Simulation summary

With vdW-DF2, we obtain for HfSn<sub>2</sub>Cl<sub>8</sub> [C2/m, No. 12] (remark: doubtful: it includes the strain energy of another functional's geometry) a formation enthalpy of -1.73 eV per atom.

With r²SCAN, we obtain for AlPtV<sub>6</sub> [Pm-3, No. 200] a lattice parameter along the a axis of 4.781 angstrom, a ρ of 8.017 g/cm^3 and an average nearest-neighbour interatomic distance of 2.452 angstrom.

Calculations on Al<sub>3</sub>Zr<sub>2</sub> [Cmcm, No. 63] with PET-MAD-S 1.6 (machine-learned potential) yield a shear modulus (VRH average) of 66.62 GPa, an E<sub>VRH</sub> of 165.0 GPa, a ν<sub>H</sub> of 0.238, a speed of sound (longitudinal, polycrystalline) of 6.432 km/s, an aggregate shear-wave velocity V<sub>S</sub> of 3.771 km/s and an elastic-constant Debye temperature T<sub>D</sub> of 469.2 K.

Calculations on Sn<sub>2</sub>Ir<sub>2</sub>La [I4/mmm, No. 139] with SevenNet-l3i5 (machine-learned potential) (remark: doubtful: it relaxed to a cell whose proportions differ from the given one's by over 8%) yield an average volume per atom of 22.7 Å^3/atom.

With PET-MAD-S 1.6 (machine-learned potential), we obtain for Bi<sub>3</sub>ScSe<sub>2</sub>Te<sub>4</sub> [Imm2, No. 44] a minimum optical phonon frequency ω<sub>min</sub> at the Γ point (imaginary modes negative) of -55.10 1/cm.

With PBEsol, we obtain for WYO<sub>4</sub> [I4<sub>1</sub>/a, No. 88] (P = 9 GPa) an average volume per atom of 11.3 Å^3/atom.

Calculations on Al<sub>6</sub>AsN<sub>5</sub> [P31m, No. 157] with LDA (remark: doubtful) yield a directionally averaged hole effective mass (harmonic mean) of 1.610 m_e.

Calculations on Ni<sub>5</sub>HfAs [P4/mmm, No. 123] with PBEsol yield an average volume per atom of 12.7 Å^3/atom.